Simulation summary

According to r2SCAN+U, Rb$_{3}$FeO$_{3}$ (rubidium iron oxide) in C2/m has a formation energy of -1.59 eV/atom.

At the r2SCAN+rVV10 level, AgCd$_{2}$InS$_{4}$ (silver cadmium indium sulfide) in Pmn2$_{1}$ shows a crystal density of 4.85 g/cm3, a signed distance to the hull of all other phases (positive above) of 4 meV per atom and an E$_{coh}$ of 3.27 eV/atom.

At the r2SCAN level, a (100)-oriented surface of BaY$_{4}$Si$_{5}$O$_{17}$ in P2$_{1}$/m shows a surface energy of 1.24 J/m2.

According to r2SCAN, a (11-20)-oriented surface of intermetallic Ta$_{5}$W$_{2}$ in R-3m has a surface energy of 2.82 J/m2.

At the r2SCAN+U with independent particles and r2SCAN+U's gap level, Magnéli phase V$_{9}$O$_{17}$ shows a spread in the absorption edge across light polarizations of 0.03 eV, a high-frequency dielectric constant ε$_{∞}$ in the independent-particle approximation of 14.55, an optical absorption coefficient α at 589 nm of 10.55 per μm and a maximum theoretical power conversion efficiency (PCE) of a solar absorber layer 50 nm thick of 0.0 %.

According to r2SCAN+U+rVV10, Ra2CuO2Cl in R-3m has a K$_{0}$ of 46 GPa.

According to HSE06, CsLuZnTe3 in Cmcm has a computed bandgap energy of 2.08 eV.

According to r2SCAN, for the best-conducting or the mean polarisation, Nb2Te in C2/m (remark: above a zero of ε1 at 0.41 eV that is too damped to count) has a lowest plasmon excitation energy (polarization-averaged or polarized along the best-conducting direction) of 19.58 eV.

According to Meep, on PBEsol, BaNb$_{7}$O$_{9}$ (barium niobium oxide) in P4/mmm (gap: HSE06, wavelength: 365, period: 100, width: 30, height: 150) has a wire-grid extinction ratio (ER) at λ = 365 nm of 17.8 dB and a wire grid polarizer transmission (365 nm) of 63 %.

At the r2SCAN level, KNaGeO$_{3}$ in Pna2$_{1}$ shows a V/N of 14.6 A^3/atom.

According to r2SCAN, CrIrO4 in Cmmm has a V/N of 10.1 A^3/atom.

At the Boltzmann equation in r2SCAN, with Te's mass set to 32.1 level, Ag$_{2}$BeSnTe$_{4}$ (silver beryllium tin telluride) in I-4 (temperature: 300, mass of: Te, mass: 32.1) shows a directionally averaged κ$_{L}$ at room temperature from the r2SCAN phonon BTE with one element's mass altered of 1.79 W/m·K, a maximum directional κ$_{L}$ at room temperature from the r2SCAN phonon Boltzmann transport equation with one element's mass modified of 1.85 W/m·K, a lowest directional κ$_{L}$ at room temperature (r2SCAN, phonon BTE, mass of one element altered) of 1.66 W/m·K, a ratio of κ$_{ph}$ along the most conductive direction to that along the least conductive at room temperature with one element assigned a different mass (Boltzmann transport, r²SCAN meta-GGA) of 1.11, a κ$_{lat}$ (avg., isotopically pure, 300 K, r2SCAN-BTE, mass of one element modified) of 1.80 W/m·K and a mean phonon Γ/ω at room temperature (r2SCAN BTE, atomic mass of one species altered) of 3.46 %.

According to HSE06 with independent particles, Ba$_{2}$SrUO$_{6}$ (barium strontium uranium oxide) in R-3 (wavelength: 193) has an absorption coefficient α at λ = 193 nm from the HSE06 band structure of 23.87 per μm, an ion-clamped IPA dielectric constant computed on HSE06 bands of 3.73 and a HSE06 Abbe number of 32.8.

According to Meep, on r2SCAN+U, NiWO4 in P2/c (gap: own, wavelength: 365, period: 100, width: 30, height: 150) has a wire-grid extinction ratio (ER) at λ = 365 nm of 3.1 dB and a wire grid polarizer transmission (365 nm) of 92 %.

At the G0W0 from r2SCAN level, Rb$_{2}$Bi$_{2}$O$_{5}$ (rubidium bismuth oxide) in P4/mmm shows a G0W0 quasiparticle lifetime of electrons 2 eV above the Fermi level of 2.5 fs, an electron inelastic mean free path λ at 2 eV in the G0W0 approximation of 1.74 nm, an electron inelastic mean free path λ at 5 eV in the G0W0 approximation of 1.7 nm, a G0W0 hole lifetime at 2 eV of 5.3 fs and a hot-hole inelastic mean free path λ$_{h}$ at 2 eV from one-shot GW of 0.6 nm.

At the r2SCAN+rVV10 level, intermetallic BaRh in Cmcm shows a crystal density of 6.73 g/cm3, a signed distance to the hull of all other phases (positive above) of 2 meV per atom, an E$_{coh}$ of 4.21 eV/atom and a density of states at the Fermi level of 0.64 per eV per atom.